Calculated properties

With HSE06 on r²SCAN geometries, we obtain for a Ga atom (bonded to 4 O; 3.80 Å from the defect) at interstitial H (charge -1; as a hydroxyl; nearest metals Ga at 2.6 Å, Zn at 2.6 Å, Zn at 2.8 Å, In at 2.9 Å and In at 3.1 Å) in amorphous InGaZnO4 (remark: such values missed their lab check; a learned potential made the glass; metals trap two of the electrons, and in HSE06 such forms are almost never as stable as charge +1) a quadrupole coupling C_Q of ⁷¹Ga of -17.8 MHz.
Calculations on the etch step (*Si)2(*SiH)Si(CH3) + HF(g) → (*Si)2SiF(CH3) + *SiH2 (HF breaking the Si-Si dimer bond) on (2×1) Si(100) with one hydrogen atom chemisorbed on each atom of the surface dimers (simulation box with 1.18 nm² in-plane area) with r²SCAN+rVV10 (remark: its k-points omit Γ, so the gap may be too wide) yield a highest occupied level of the slab (before the step, relative to vacuum) of -5.09 eV and a lowest unoccupied level of the slab (before the step, relative to vacuum) of -3.41 eV.
Calculations on tetragonal Hf0.5Zr0.5O2 (P42/nmc) whose cation sites are 6.25% Al and 6.25% Y and whose O sites are 3.12% vacant for charge compensation (zero stress, one Hf14Zr14Al2Y2O62 special quasirandom structure (SQS)) with HSE06 (remark: not checked against measurements; the tetragonal cell is distorted, and is tetragonal only on average) yield a mean optical permittivity of 4.39.
With r²SCAN+rVV10, we obtain for the reaction O-H* + InCp → O-In* + CpH (InCp = (cyclopentadienyl)indium) on amorphous SiO2 with 4.1 OH/nm² (1.45 nm² of surface per supercell) (remark: this method missed its lab check on barriers; one patch of a glass that a learned potential made; the slab has a lower form) a transition-state energy (relative to the separated reactants) of 0.00 eV.
Calculations on the aqueous [Zr(C4H4O6)(H2O)6]²⁺ ion (square antiprismatic, singlet, ligand bound by 1 alcohol O and 1 carboxyl O, protonated at alcohol O and carboxyl O; ligand, in any protonation state: L-tartrate) with ωB97M-V/SMD//B3LYP-D4 with no outer waters yield an intrinsic atomic orbital charge on Zr of 1.81 e, an intrinsic atomic orbital charge on the L-tartrate ligand of -0.99 e, a mean intrinsic atomic orbital charge per water ligand of 0.20 e and an intrinsic atomic orbital charge on the most positive H of 0.447 e.
Calculations on thermal ALD of RuAl on Al-terminated RuAl(100) from Ru(Me-amd)2(CO)2, then Al(N(CH3)2)3, then H2 (doses: 10 Pa for 2 s then 100 Pa for 10 s then 100 Pa for 10 s, with 5 s purges, Me-amd: N,N'-dimethylacetamidinate) with a mean-field microkinetic model on rev-vdW-DF2 (worse than guessing on published processes) (remark: this model missed its lab check; depends on steps whose barriers are unknown; growth from the precursor alone may be false; the precursor already loosens a ligand as it lands; the model has no sink for the precursor's carbon, so any that stays limits growth; no growth of RuAl, with solid Al2O3 favoured; that may be false, as this functional puts deposition too far uphill; not yet steady) yield a net Al growth per cycle (200 °C) of 0.046 atoms/nm² and a net Ru growth per cycle (200 °C) of 0.00 atoms/nm².
With r2SCAN, we obtain for a Zn atom (bonded to 4 O; 3.79 Å from the defect) at interstitial H (charge -1; as H on metal; nearest metals Zn at 1.6 Å, In at 2.1 Å, In at 2.9 Å, In at 3.0 Å and In at 3.1 Å) in amorphous mixed oxide of indium, gallium and zinc in the atomic proportions 4:2:3 (remark: not checked against measurements; a learned potential made the glass; usually not the lowest form at this charge; without the cell's charged background, about 0.2 eV higher per unit of positive charge; with the core hole its sign may differ) an initial-state Zn 1s binding-energy shift (relative to its element's mean in the defect-free film) of 0.02 eV and an initial-state Zn 1s binding-energy shift (relative to the same atom without the defect) of 0.09 eV.
Calculations on P substituted for Si at the (211) twin boundary of C11b-type WSi2 (lowest-energy site, one solute atom per 0.85 nm²) with r2SCAN yield a shortest P-Si distance from the solute of 2.30 Å, a shortest P-W distance from the solute of 2.48 Å, a Bader charge of the P solute of -1.04 e and a Voronoi volume of the P solute of 13.8 Å³.
With PBEsol, we obtain for nonpolar layered hexagonal AlN in which the layers are held flat and lanthanum substitutes for 8.33% of all cations while occupying only alternate basal layers (Al44La4N48 cell at its equilibrium lattice parameters) (remark: the same calculation in HSE06 missed its lab check) a calculated band gap (counting any defect levels) of 2.0 eV.
Calculations on the reaction In-O + HF → In-F + H-O of one molecule with one In-O bond in a-In2O3 (mean value for 3 representative bonds) with r²SCAN+rVV10 (remark: this method missed its lab check on reaction energies; a learned potential made the glass; the search is unsure in glasses with a metal; at some sites the attacked bond doesn't fully break) yield a reaction energy (from the free gas and the empty glass, negative if favourable) of -0.16 eV.
With r2SCAN, we obtain for orthorhombic TiSi2 (titanium disilicide) (No. 70) (structure type C54, axis convention c > a > b, shear plane (011), shear direction [0-11], other σ_ij = 0) (remark: not checked against measurements) an engineering shear strain at the peak stress of 24.5 %.
With r²SCAN+rVV10, we obtain for the Sr2TiO4 member of the Ruddlesden-Popper homologous series ((001)-oriented film under +2% biaxial strain, space group I4/mmm) (remark: not checked against measurements) a mean bond length of Sr of 2.673 Å, a shortest bond of Sr of 2.450 Å, an effective coordination number of Sr of 8.5, a largest displacement of Sr from its ideal site of 0.02 Å, a mean bond length of Ti of 1.972 Å and a shortest bond of Ti of 1.962 Å.
Calculations on tetragonal (P42/nmc) HfO2 with La on 3.12% of the cation sites, Al on 3.12% of the cation sites and compensating vacancies on 1.56% of the O sites (stress-free, one quasi-random Hf30LaAlO63 cell) with r²SCAN+rVV10 (remark: this method missed its lab check; the tetragonal cell is distorted, and is tetragonal only on average) yield an energy relative to the polar Pca21 phase of 10.8 meV per formula unit.
With ωB97X-D3(BJ), we obtain for the gas-phase reaction Ru(C2H5)Cp(CO) + SiH(OSiH3)3 → RuH(Si(OSiH3)3)(C2H5)Cp(CO) (second reactant: a molecular model of a hydride; surface modeled: silica) (remark: the bond is only partly broken in the product) a H-Si distance (broken bond, in the product) of 1.92 Å, a H-Si Mayer bond order (broken bond, in the product) of 0.27, a Ru-H distance (new bond in the product) of 1.60 Å, a Ru-H Mayer bond order (new bond in the product) of 0.62, a Ru-Si distance (new bond in the product) of 2.33 Å and a Ru-Si Mayer bond order (new bond in the product) of 0.82.
Calculations on CHOH adsorbed on the Si-terminated Mo5Si3(110) surface with RPBE//rev-vdW-DF2 (remark: the same calculation in rev-vdW-DF2 missed its lab check) yield a formation energy (against CH4(g), H2O(g) and H2(g)) of 2.22 eV.
With ωB97M-V/SMD//B3LYP-D4 with no outer waters, we obtain for [Au(C3H3O4)(OH)]⁻(aq) (linear, singlet, ligand bound by 1 carboxyl O, protonated at carboxyl O; ligand, in any protonation state: malonate) a Wiberg bond order from Au to the ligand's carboxyl O of 0.31 and a Wiberg bond order from Au to hydroxide of 0.46.
With RPBE-D3//r²SCAN+rVV10, we obtain for SiMe2(NMe2)2 adsorbed on a free monolayer of MoS2, with one top S in 16 missing (associative (non-dissociative) adsorption at 0.72 nm⁻²) (remark: not checked against measurements) an adsorption energy (negative if bound) of -0.70 eV.
Calculations on the reaction HF(g) → HF(surface, split or whole) on HF/β-Ga2O3(010) (reconstructed, initially bare, HF coverage 0.7 nm⁻²) (periodic surface cell, 1.37 nm² in area) with r²SCAN+rVV10 (remark: not checked against measurements; a rebuilt layer, which a real surface needn't reach) yield a mean reaction energy (from zero up to this coverage) of -2.55 eV.
Calculations on Si–Si bond rupture on H₂O attack in aqueous medium (silicon represented by the cluster SiH(SiH3)2–SiH3) (extra explicit H2O: 3, medium: pure water, mechanism: direct with no adduct) with LC-ωPBE-D3(BJ)/SMD//B3LYP-D4 (remark: this method missed its lab check) yield a Gibbs energy of the reactant complex relative to the separated reactants (25 °C) of 20.6 kJ/mol, a Gibbs energy of the first transition state relative to the separated reactants (Si-O forms, Si-Si breaks and H transfer, 25 °C) of 153.4 kJ/mol, a Gibbs energy of the intermediate relative to the separated reactants (with the bond broken and a new group on the center, 25 °C) of 143.1 kJ/mol and a Gibbs energy of the product complex relative to the separated reactants (25 °C) of -22.0 kJ/mol.
With r2SCAN, we obtain for monoclinic HfO2 (hafnium oxide) (No. 14) (baddeleyite-type, a < b < c setting, β = 100°, fully relaxed uniaxial tension in the [010] direction) a volume change (at 1% tensile strain) of 0.1 %, a volume change (at 2.5% tensile strain) of 0.3 %, a volume change (at 5% tensile strain) of 0.8 %, a volume change (at 7.5% tensile strain) of 1.6 %, a volume change (at 8.8% tensile strain) of 2.1 % and a volume change (at 10% tensile strain) of 2.8 %.
Calculations on a (2 1 0) slab of cubic RhAl (rhodium aluminide) (No. 221) (outer planes as cut: Rh/Al/Rh/Al at depths of 0.0/0.7/1.3/2.0 Å) with r²SCAN+rVV10//rev-vdW-DF2 (remark: not checked against measurements) yield a work function of 4.4 eV.
With PBEsol + Boltzmann transport, we obtain for CsCl-type RuAl with its (110) face coated by a thin layer of melt-quenched SiC (44 atoms/nm² layer, averaged over 2 samples, 101 Å² surface cell) (remark: the same calculation in r2SCAN missed its lab check on pure metals; a learned potential made the layer) a diffuseness 1 - p of electron scattering (share of drift momentum lost, 0 if specular) of 0.499, an added resistivity times thickness per surface of a thick film (averaged over current directions) of 5.42 μΩ cm nm, an added resistivity times thickness per surface of a thick film (current along [001]) of 2.10 μΩ cm nm and an added resistivity times thickness per surface of a thick film (current along [1-10]) of 8.76 μΩ cm nm.
With r²SCAN with spin–orbit coupling + Boltzmann transport with a constant mean free path, we obtain for cubic Sc2Pd (No. 227) (structure optimized with r2SCAN) (remark: not checked against measurements; it has a gap, or nearly one, in some functional, so may be no metal) a transverse orbital magnetoresistance Δρ/ρ (averaged over three axes, with field times mean free path at 100 T nm) of 1.3 %, a transverse orbital magnetoresistance Δρ/ρ (averaged over three axes, with field times mean free path at 1000 T nm) of 40 %, a longitudinal orbital magnetoresistance Δρ/ρ (averaged over three axes, with field times mean free path at 100 T nm) of 0.63 % and a longitudinal orbital magnetoresistance Δρ/ρ (averaged over three axes, with field times mean free path at 1000 T nm) of 13 %.
Calculations on the transition state for conversion of TiF4 and HCl into TiClF3 and HF by homogeneous vapor-phase protonolysis (singlet PES) with ωB97X-D3(BJ) yield a H-F distance (forming bond) of 1.17 Å and a H-F Mayer bond order (forming bond) of 0.42.
Calculations on a free-standing 1.77 nm thick (001) film of NbAs (I41md) (12 atomic layers, unlike faces with the top one Nb-terminated, with 8.3 O atoms/nm² adsorbed in an ordered layer on the top face) with PBEsol on rescaled r²SCAN geometries yield a density of states at the Fermi level (per atom of the conductor) of 0.238 states/(eV atom).
Calculations on the reaction O-H* + MoCl5 → O-MoCl4* + HCl at a full inhibitor layer of aniline (bound by aniline + OH* → C6H6N* + H2O; 3.9 per nm²), less one molecule per cell, on amorphous Ta2O5 with 4.7 OH per nm² (1.27 nm² cell) with HSE06-D3(BJ)//r²SCAN+rVV10 (remark: not checked against measurements; one patch of a glass that a learned potential made; the slab has a lower form) yield a transition-state energy (relative to the separated reactants) of -0.59 eV, a shift of the transition-state energy by the inhibitor (inhibited less uninhibited surface, each at its best site) of 1.86 eV, a reaction energy (from the separated reactants to the adsorbed products) of -1.16 eV and a reaction energy (from the separated reactants to the separated products) of -0.85 eV.
Calculations on a stack of amorphous SiO2 between Mo(110) electrodes with 1.8 more O per nm² (interface 1) with r2SCAN (remark: one small model of the interface) yield an areal density of Mo-O bonds from electrode to oxide of 13.4 per nm², a mean length of Mo-O bonds from electrode to oxide of 2.19 Å, an areal density of Mo-Si bonds from electrode to oxide of 4.5 per nm² and a mean length of Mo-Si bonds from electrode to oxide of 2.70 Å.
With transition-state theory on rev-vdW-DF2//r²SCAN+rVV10, we obtain for the reaction Hf(NO3)4 → HfN4O12* (with its ring open) at a full inhibitor layer of acetylacetone (enol) (bound by Hacac → C5H7O2* + ½ H2; 2.7 per nm²), less one molecule per cell, on bare W(110) (1.48 nm² cell, gas at 10 Pa) (remark: not checked against measurements; an upper limit; its electronic state is in doubt; other bonds change too; with estimated vibrations) a log10 of the net rate per site in s⁻¹, ignoring competing reactions (150 °C) of 4.1, a log10 of the net rate per site in s⁻¹, ignoring competing reactions (250 °C) of 4.0 and a log10 of the net rate per site in s⁻¹, ignoring competing reactions (350 °C) of 4.0.
With r²SCAN+rVV10 on rescaled rev-vdW-DF2 geometries, we obtain for Al in place of one Ni atom 0.7 Å below the Ni-terminated δ-Ni2Si(100) surface (axes b < a < c, Al relaxes off the site) (remark: the same calculation in rev-vdW-DF2 missed its lab check on pure metals; reference state: a host atom moved far off its site) a segregation energy (from the like site 3.8 Å deep, negative if this site is favored) of -0.52 eV.
Calculations on adsorbed CH2CHC on Co(0001) with RPBE//rev-vdW-DF2 (remark: the same calculation in rev-vdW-DF2 missed its lab check) yield a formation energy (against CH4(g) and H2(g)) of 4.27 eV.
Calculations on the elementary step HCN* + * → CH* + N* on CoSi2(111) with Si termination with harmonic transition-state theory on RPBE//rev-vdW-DF2 (remark: the surface itself rearranges) yield a log10 of the backward rate constant in s⁻¹ (300 °C, per site at unit coverages) of 10.0.
Calculations on MoO2Cl2 adsorbed on Ge(100)-(2×1), with one Cl on each dimer atom (coverage 0.78 per nm², intact) with HSE06-D3//r²SCAN+rVV10 (remark: not checked against measurements) yield an adsorption energy (negative if bound) of -0.50 eV.